LDA run on ScAl3Ga4S12 [R3, rhombohedral] (remark: doubtful: it includes the strain energy of another functional's geometry) finished: energy of mixing from ScGaS3 and AlGaS3 in the R3c structure = 5.158 meV/atom